Computed values

[AK13] PtTeSeS3 in P-1: average electron effective mass = 0.49 mₑ
[MACE-MPA-0 (machine-learned potential)] BaMg2PtAu in Fmm2: average volume per atom = 24.6 Å³ per atom
[DFT-r2SCAN] Cu4 Ge3 Sn1 Y2 in C222: mean density of states in a window of roughly ±0.4 eV centred on EF = 0.307 states/eV per atom
[r²SCAN+SOC] Al5 Ir4 Ta1 in P4/mmm, (110) slab, d_slab = 8.3 Å: mean density of states in a window of roughly ±0.2 eV centred on EF = 0.381 states/eV per atom
[r²SCAN+D3(BJ)+SOC] TiRu3Al2 in P4/mmm, neutral Ru-on-Al antisite, 24-atom cell: mean density of states in a window of roughly ±0.4 eV centred on EF = 0.572 states/eV per atom
[MACE-MPA-0 (machine-learned potential)] Mg2TiAu3 in P4/mmm, (110) surface, 6.7 Å film: E_surf = 0.94 J/m²
[DFT-r2SCAN] Cd3 S2 Te2 Zn1 in P3m1, (11-20) slab, d_slab = 4.3 Å: CBM depth below vacuum = 3.28 eV
[DFT-HSE06] Al3 Cu2 in P-3m1, substitutional Sn on the Cu site, on 1 of 12 sublattice sites: mean density of states in a window of roughly ±0.4 eV centred on EF = 0.230 states/eV per atom
[DD-PBE0] Fr2 I3 K1 in P-3m1: computed VBM–CBM gap = 5.73 eV
[MS-PBEl] Ba1 N4 W1 Zr1 in P2₁/m, neutral N vacancy defect (site 2 of 3), relative to the pure elements, supercell of 28 atoms (remark: doubtful: it includes the strain energy of another functional's geometry): E_f = 3.11 eV
[DFT-HSE06] LaLuNi2Sn in Cmmm: computed VBM–CBM gap = 0.00 eV
[TM] Fe1 P1 Ta4 in P4/mcc, substitutional Nb on the Ta site, on 1 of 16 sublattice sites: mean density of states in a window of roughly ±0.4 eV centred on EF = 0.815 states/eV per atom
[DFT-r2SCAN] Al1 Bi1 O6 Sr2 in P2₁/c: computed largest energy gap near the Fermi level = 3.071 eV, computed electronic gap between occupied and empty levels = 1.518 eV
[DFT-HSE06] Al1 As1 In2 N2 in Imm2, (100) slab, d_slab = 3.7 Å: CBM depth below vacuum = 3.19 eV
[DFT-PBEsol] Al4 Ga3 In1 P8 in R3m, neutral P vacancy defect (site 8 of 8), 48-atom simulation cell (remark: doubtful): computed largest energy gap near the Fermi level = 0.677 eV
[PBEsol+SOC] Ag2 Eu1 Si2 in Fmmm: mean density of states in a window of roughly ±0.4 eV centred on EF = 1.210 states/eV per atom, highest spin moment of any atom = 6.407 μB, magnitude of the largest atomic orbital magnetic moment = 0.509 μB
[SevenNet-l3i5 (machine-learned potential)] Sc6InN7 in I4/mmm: elastic constant C44 = 126.0 GPa, Hill-averaged Poisson ratio = 0.236
[DFT-PBEsol] rock-salt ZrN in Fm-3m, substitutional Ru on the Zr site, x_Ru = 12.5%: mean density of states in a window of roughly ±0.4 eV centred on EF = 0.379 states/eV per atom
[DFT-r2SCAN] Ag1 O8 Pd6 Y1 in Pm-3, substitutional N on the O site, on 1 of 16 sublattice sites (remark: doubtful: the moment doesn't fit the electron count, so bands are partly filled on this k-mesh): net spin magnetic moment per cell = 1.15 μB, highest spin moment of any atom = 0.436 μB
[PET-OMat-S (machine-learned potential)] Ir2 Ti1 in C2/m, substitutional Fe on the Ir site (next to 7 Ir and 5 Ti), on 1 of 24 sublattice sites: substitutional energy = 0.91 eV
[DFT-HSE06] pyrite-type SiN₂, substitutional Ti on the Si site, on 1 of 16 sublattice sites: computed largest energy gap near the Fermi level = 3.306 eV, computed electronic gap between occupied and empty levels = 3.306 eV
[DFT-r2SCAN] Cd1 Ge2 Na6 in C2/m: mean density of states in a window of roughly ±0.4 eV centred on EF = 0.125 states/eV per atom
[HSEsol] Al2 Ti1 in P6₃/mmc, (10-10) slab, d_slab = 4.4 Å: mean density of states in a window of roughly ±0.2 eV centred on EF = 0.575 states/eV per atom
[DFT-HSE06] Ga3 Y1 Zn1, (100) slab, about 8 Å thick, with aluminum in place of the outermost gallium: computed VBM–CBM gap = 0.00 eV